Calculated properties

Ca₃Ga (#225), 4 GPa
functional: DFT (PBEsol)
density of electronic states g(E) within roughly 0.2 eV on either side of the Fermi level: 0.732 states/eV per atom
average Fermi velocity: 3.456 10⁵ m/s

Ti₅NiBSi₂ (#38), under biaxial strain of +2% in the (001) plane
functional: WC
density of electronic states g(E) within roughly 0.2 eV on either side of the Fermi level: 0.950 states/eV per atom
strain energy Es: 10.11 meV per atom
mean in-plane stress σ∥ (positive = tensile): 5.627 GPa

SnP₂ (#11)
functional: PBE+D3(BJ)
remark: doubtful
density of electronic states g(E) within roughly 0.2 eV on either side of the Fermi level: 0.135 states/eV per atom

VNbS₄ (#119)
functional: DFT (PBEsol)
density of electronic states g(E) within roughly 0.2 eV on either side of the Fermi level: 0.493 states/eV per atom
energy relative to the Cmmm phase: 77.24 meV per atom